First-principles data

crystal & system & method & remark & mean F-In ICOHP for added fluorine bonded to 2 In [eV] & mean F-In bond order (ICOBI) for added F bonded to 2 In \\
\hline
initially clean bixbyite In2O3(111) with 1.7 O atoms per nm² each replaced by 2 F & 1.78 nm² cell & r2SCAN+rVV10 & from a provisional projection & -2.94 & 0.31 \\